Computed values

a Si dangling bond (backed by two Si and one O) near the interface of SiO2 on Si(001) (model 3), 0.7 Å into the Si from interface 2, total charge 0, reaction: Si-H + HF → Si-F + H2
functional: r2SCAN+rVV10
remark: one path at one site in one model; an end point may not be fully relaxed; the path dips below its end; the products have a lower arrangement; not checked against measurements
EFS relative to isolated neutral passivated site + HF(g): -0.40 eV